Computed values

[BEEF-vdW on rev-vdW-DF2 geometries] clean Ir(111) single-crystal surface, ordered monolayer of the thiol C11H25NS (R-SH → RS* + ½ H2, R = 11-aminoundecyl), 5.24 molecules/nm², 1 per cell (remark: this kind of calculation missed its lab check; such changes were mostly too negative): work function shift ΔΦ on coating = -2.47 eV
[PBEsol at r²SCAN's lattice] GaN, Li_i–Fe_Ga pair, charge 0, Cs symmetry, local vibrational mode: the 2nd highest of 6, mostly of atoms other than the defect's Li (remark: may lie within the host's longitudinal optical band): ω_harm = 728 cm-1
[rev-vdW-DF2] inward migration of N at the NiAl(100) surface with Al termination, 1.5 N atoms/nm², from the lowest-energy site within 2.15 Å below the surface to the lowest-energy site at a depth of 2.15–4.3 Å (remark: not checked against measurements; run without spin, though it may be magnetic): overall barrier height excluding zero-point energy = 1.02 eV, zero-point energy correction to the barrier = -0.02 eV, kinetic prefactor (300 °C) = 7.2e+12 s⁻¹
[r²SCAN+rVV10] SiO2(0001) (α-quartz, initially bare, Si-O-Si terminated) after O → 2 F substitution at 3.5 sites/nm², in-plane supercell area: 1.44 nm2 (remark: a rebuilt layer, which a real surface needn't reach; from a provisional projection): mean pre-modification ICOHP of the unbroken back bonds to O for a lifted surface Si atom that binds 1 added F = -9.12 eV, mean ICOHP after surface treatment for the intact silicon–oxygen back bonds of a lifted surface Si attached to 1 added F = -8.83 eV
[PBEsol] H-covered In0.5Ga0.5P(001) 2×2 surface, band of the bend of PH bonded to Ga, In and P (the lower in wavenumber of 2 such; one mode per cell) at the reacting site before the step Zn(CH3)2(g) + H* → ZnCH3* + CH4(g) (at a surface P atom; with one H on each dimer), slab model with a cell area of 1.3 nm² (remark: not checked against measurements; rough, from few k-points): infrared band strength per cell, summed over the two in-plane axes = 180 km/mol
[RPBE//rev-vdW-DF2] reaction Ru(dmbd)(CO)3(g) + 5 O3(g) → Ru(s) + 9 CO2(g) + 5 H2(g), dmbd: 2,3-dimethylbutadiene (remark: this method missed its lab check, putting depositions too far uphill): electronic energy of reaction = -36.84 eV, Gibbs reaction energy at 200 °C, all gases at 1 bar each = -42.08 eV, Gibbs reaction energy at 300 °C, all gases at 1 bar each = -43.03 eV, Gibbs reaction energy at 400 °C, all gases at 1 bar each = -43.99 eV
[RPBE on rescaled rev-vdW-DF2 geometries] Sn substituted for one Ti atom 4.2 Å below the TiN(100) surface (remark: the same calculation in rev-vdW-DF2 missed its lab check on pure metals): ΔE_sub for host + α-Sn(s) → Sn-substituted host + Ti(s) = 6.80 eV
[r²SCAN molecular dynamics] GaSb (F-43m), lattice Sb atom given an initial recoil energy, E_PKA = 13.1 eV, one run, T = 0 K, 144 atoms, CN = 4 (Ga), initial velocity along [1 0.08 0.09], 55° off the PKA→bonded neighbor vector, impact parameter b = 1.6 Å to Ga 4.8 Å ahead: PKA displacement magnitude Δr(t = 76.78 fs) = 2.68 Å, PKA displacement magnitude Δr(t = 116.12 fs) = 3.41 Å, PKA displacement magnitude Δr(t = 176.12 fs) = 3.75 Å, PKA displacement magnitude Δr(t = 258.62 fs) = 3.57 Å, PKA displacement magnitude Δr(t = 386.12 fs) = 3.69 Å, PKA displacement magnitude Δr(t = 573.62 fs) = 2.84 Å
[r2SCAN] Ti2N (P42/mnm), one Cl atom captured by the N monovacancy, Cl coordinated by 6 Ti (remark: rough, from a coarse k-mesh): V_rel = 12.0 Å³
[LAK with a full core hole on r²SCAN geometries] amorphous In-Ga-Zn-O (In:Ga:Zn = 3:1:1), O atom (neighbours Zn at 1.96 Å (which has 4 O), In at 2.13 Å (6 O), In at 2.13 Å (6 O), In at 2.18 Å (6 O)), undefected host, quenched structure no. 6, broadening width 1 eV, energies corrected to reproduce the experimental peak in ZnO (remark: not checked against measurements; a learned potential made the glass): O K-edge σ_abs at peak 1 of 2 = 0.88 Mb, σ_peak (O K-edge, 2nd of 2 peaks) = 0.97 Mb
[LC-ωPBE] a Si dangling bond (backed by three C) near the interface of SiO2 on the polar faces of 4H-SiC, 0.8 Å into the 4H-SiC from interface 1, the Si face, (0001), of 4H-SiC against SiO2, total charge 0, reaction: Si• + H2S → Si-SH + H (remark: one path at one site in one model; not checked against measurements): initial-state energy relative to the isolated neutral dangling bond and gas-phase H2S = 0.80 eV, final-state energy relative to the isolated neutral dangling bond and gas-phase H2S = 2.36 eV
[rev-vdW-DF2] hydroxylated m-HfO2(-111) with 2.3 terminal and 2.3 bridging OH groups per nm², band of the bend of OH bonded to two Hf (mixed with the Hf-O stretch of OH bonded to two Hf; the 4th highest in wavenumber of 4 such; one mode per cell) at the reacting site after the step (O)2HfCl2* + H2O → (O)2HfCl(OH)* + HCl (earlier: HfCl4 binds at O-H and loses Cl as HCl, then the grafted group loses Cl as HCl to another O-H), slab model with a cell area of 1.3 nm² (remark: such values missed their lab check in r2SCAN+rVV10; the product may have lower forms; less sure, as it couples to atoms that were held): harmonic vibrational wavenumber ν̃ = 612 cm-1
[r2SCAN] amorphous In-Zn mixed oxide with a molar In-to-Zn ratio of 2:1, In atom (neighbours O at 2.11, 2.20, 2.20 and 2.23 Å; H at 1.80 Å; nearest metal In at 3.14 Å; 1.8 Å from the defect) at an O vacancy holding one H (charge +1; as H on metal; the missing O was bonded to 3 In and 1 Zn; nearest metals In at 2.3 Å, In at 2.4 Å, In at 2.4 Å, Zn at 2.7 Å and In at 2.9 Å) (remark: such values missed their lab check, which had only other elements; a learned potential made the glass; the structure isn't a minimum in HSE06; includes a lasting rearrangement of the glass): C_Q(¹¹⁵In) = -233 MHz, electric-field-gradient (EFG) asymmetry η = 0.31
[rev-vdW-DF2] SiH3N(CH3)2 on Si-terminated tetragonal WSi2(112) with 14.5 preadsorbed F atoms per nm², periodic surface cell of 1.24 square nanometres (remark: the surface itself rearranges; the layer rearranges into a higher form than its reference, and a lower one may exist; the layer has a lower arrangement that the search missed; may include a further rebuilding of the surface): shortest N–Si bond length between adsorbate and surface = 2.07 Å, C-N bond length of the adsorbed species = 1.51 Å, N-Si bond length of the adsorbed species = 1.86 Å, Si-H bond length of the adsorbed species = 1.48 Å
[HSE06] hexagonal La2O3, Ni_La, charge +1, spin 2, about Cs symmetry, nucleus: La with 7 O at 2.35 to 2.79 Å, 3.93 Å from the atom with the most spin, mean of 2 alike (remark: hardly checked against measurements for such a metal; a lower, rearranged state exists; the isotropic part lacks core polarization): A_iso(¹³⁹La) = 4.62 MHz, ¹³⁹La dipolar hyperfine term A_dip (A∥ = A_iso + 2A_dip) = 0.95 MHz
[HSE06-D3(BJ)//r²SCAN+rVV10] hydroxylated α-Al2O3(0001), with 15.3 bridging OH per nm², reaction O-H* + Sn(tBu)(NMe2)3 → O-Sn(tBu)(NMe2)2* + HNMe2 (first ligand exchange), computational cell spanning 1.37 nm^2 (remark: other bonds change too): calculated HOMO–LUMO gap of the thin slab after reaction (including surface states, any gaseous by-product removed) = 4.74 eV, vacuum-aligned highest occupied eigenvalue of the slab in the final state without any gas-phase product = -5.49 eV, E_LUMO of the reacted slab vs. vacuum (any gas-phase product removed) = -0.76 eV
[r2SCAN] InSb:C (F-43m, N_C = 4.5×10²⁰ cm⁻³, 3.12% of Sb sites), regular array of uncharged dopant atoms, r2SCAN+rVV10-optimized cell of the undoped host, spin-orbit effects omitted (remark: not checked against measurements; the doped cell's gap is inverted): hole–dopant scattering potential (rms matrix element × cell volume) for states 0.48 Å⁻¹ apart and 0.25 eV from the band edge = 86 eV Å³
[optB88-vdW//rev-vdW-DF2] N2H4 adsorbed on Br-precovered Mo(321) with 6.3 Br atoms per nm², periodic surface cell of 1.11 square nanometres (remark: the same calculation in rev-vdW-DF2 missed its lab check on clean surfaces): energy of adsorption (negative = exothermic) = -1.54 eV, E_ads − E_ads(clean surface), positive if weaker = 0.31 eV
[r2SCAN] amorphous Ga2O3, Ga atom (bonded to 4 O; to 5 O without the defect; 2.78 Å from the defect) at interstitial H (charge -1; as a hydroxyl; nearest metals Ga at 2.4 Å, Ga at 2.6 Å, Ga at 2.6 Å, Ga at 2.7 Å and Ga at 2.8 Å) (remark: not checked against measurements; a learned potential made the glass; metals trap two of the electrons; includes a lasting rearrangement of the glass; without the cell's charged background, about 0.2 eV higher per unit of positive charge; with the core hole its sign may differ): Ga 1s binding energy shift in the initial-state approximation, relative to the Ga mean in the pristine film = 0.30 eV, Ga 1s BE shift (initial state only, same atom, defective minus pristine) = 0.23 eV
[r2SCAN] an extra Zr atom in hydrogenated amorphous silicon carbonitride (SiCN:H) with 39% H, charge +3, mean over cells' lowest sites (remark: this method missed its lab check; the glass is a bond-switching model): d_NN of Zr = 2.07 Å
[PBEsol on HSE06 geometries] monoclinic ZrO2 (P21/c), Al on Zr's site next to C on O's site, charge 0, spin 1/2, on the O site with 3 Zr at a mean 2.09 Å, about C1 symmetry, nucleus: Al with 3 O at 1.78 to 1.89 Å and 1 C at 1.95 Å, part of the defect, 1.95 Å from the atom with the most spin (remark: this charge is never the stable one): ²⁷Al nuclear quadrupole coupling constant (NQCC) = -13.8 MHz, net unpaired spin inside the atomic Voronoi polyhedron = 0.007 electrons
[PBEsol on HSE06 geometries] ZnO, V_Zn–Ag_Zn pair, charge +1, spin 1, about C1 symmetry, nucleus: O with 1 Ag at 1.89 Å and 2 Zn at 1.92 to 1.93 Å, 3.67 Å from the atom with the most spin (remark: the ground state is unsure): ¹⁷O isotropic hyperfine coupling constant = -0.19 MHz, electron–nuclear dipolar coupling constant T for ¹⁷O (A∥ = A_iso + 2T) = -0.28 MHz, ¹⁷O quadrupole coupling constant = -8.36 MHz, net unpaired spin inside the atomic Voronoi polyhedron = 0.013 electrons
[rev-vdW-DF2] an antiparallel bilayer of MgBr2 on HfSe2 in AbC AcB stacking, sites lettered from the bottom, anions in capitals, strained to a common lattice (remark: not checked against measurements): calculated energy band gap = 0.61 eV
[PBEsol on r²SCAN geometries] AlN(0001) surface with NH2 on 75 % of the outermost Al atoms and NH3 on the remaining 25 %, recoil ejection of Al(NH2) from the surface, Al(NH2) with 3 Al-N bonds to the surface given a translational kick straight out along the normal, its Al starting 2.42 Å under the highest atom, in a 1.00 nm² cell at 0 K (remark: not checked against measurements): E_removal (neutral Al(NH2) to infinite separation, unrelaxed) = 9.66 eV
[r2SCAN] amorphous In-Ga-Zn oxide (In:Ga:Zn = 2:3:1), O atom (bonded to 1 In and 2 Ga; 3.29 Å from the defect) at interstitial H (charge -1; as H on metal; nearest metals Ga at 1.7 Å, In at 2.2 Å, Ga at 2.8 Å, Zn at 2.9 Å and In at 3.0 Å) (remark: such values missed their lab check; a learned potential made the glass; usually not the lowest form at this charge; includes a lasting rearrangement of the glass): C_Q (e²qQ/h) of ¹⁷O = 4.79 MHz, electric-field-gradient (EFG) asymmetry η = 0.50
[r2SCAN] AlCo (Pm-3m), [110] tensile deformation with full transverse and shear relaxation (remark: run without spin, though a magnetic state lies lower at the highest stress): minimum eigenvalue of the acoustic tensor at 7.5% tensile strain = 29.5 GPa, minimum eigenvalue of the acoustic tensor at 10% tensile strain = 9.5 GPa
[PBEsol on rescaled r²SCAN geometries] Ag (Fm-3m), free-standing 0.71 nm thick (111) film, 3 atomic layers, with 6.9 F atoms/nm² adsorbed in an ordered layer on the top face, 300 K, current along [10-1] (remark: not checked against measurements): ballistic conductance per unit width G/W = 5.55 G₀/nm, area-specific ballistic conductance G_bal/A = 0.612 ×10¹⁵ S/m², ballistic conductance per unit area normalised by its bulk value = 0.662, electrical conductivity normalized to the bulk value for the same constant relaxation time = 0.486, ballistic conductance relative to the clean film along the same crystal direction = 0.620
[r2SCAN] β-phase Si3N4(0001) with F at 6.0 per nm² and NH at 6.0 per nm², recoil ejection of NH from the surface, kick 25° from the outward normal at a random open azimuth to the group NH as a whole, which has 2 N-Si bonds to the surface and whose N lies 1.32 Å below the highest atom, 1.50 nm² cell at 0 K (remark: not checked against measurements): E_removal (neutral NH to infinite separation, unrelaxed) = 7.62 eV
[HSE06 on r²SCAN geometries] Zn2SnO4 (P4122) with H replacing 3.12% of the O atoms, i.e. 1.5×10²¹ H atoms per cm³, periodic array of neutral dopants, site beside 3 Zn and 1 Sn, at the undoped r2SCAN lattice, site symmetry 1, no SOC (remark: not checked against measurements): ε_F − ε_c for rigid undoped-host bands at matched electron concentration = 1.385 eV, density of states at the Fermi energy for a rigid-band model of the pristine host with equal electron density = 2.2e+21 per eV per cm³
[r²SCAN ΔSCF] TiN(001)–amorphous SiO2–TiN(001) junction with O added at an areal density of 1.7 nm⁻², O atom (bonded to 2 Si at 1.57 to 1.59 Å with an angle of 154°; 2.5 Å from the defect's centre; 3.4 Å into the amorphous SiO2 from the electrode's outer plane) at interstitial O (1.8 Å into the amorphous SiO2 from the electrode's outer plane) in a stack (remark: atoms' shifts narrowly missed their lab check; one small model of the interface; the shift's zero is unsure by a few tenths of an eV): O 1s core-level shift relative to the mean binding energy 3 to 5.5 Å from the metal in defect-free amorphous SiO2 = -0.34 eV
[r2SCAN] GaSb (F-43m) with Be on 6.25% of the Ga sites (1.1×10²¹ cm⁻³), periodic array of neutral dopants, at the undoped r2SCAN+rVV10 lattice (remark: not checked against measurements): spin-orbit-induced change in the band-filling energy E_v − E_F of the undoped host at equivalent rigid-band hole doping = 0.197 eV
[r²SCAN molecular dynamics] AlSb (F-43m), recoiling Sb atom, bonded to 4 Al, 144-atom cell at 0 K, kicked along [0.32 -0.48 1], 26° from pointing at a bonded neighbour, on a line that passes 1.2 Å from the Al atom 2.4 Å ahead (remark: not checked against measurements): threshold displacement energy for any permanent damage = 13.7 eV, TDE for Frenkel pair production (PKA or any other atom) = 13.7 eV